DFT results

| formula | space group | system | functional | vacuum work function [eV] |
|---|---|---|---|---|
| orthorhombic Y4ZnGa3 (010) surface | Imm2, #44 | film thickness 10.7 Å | HSE | 3.38 |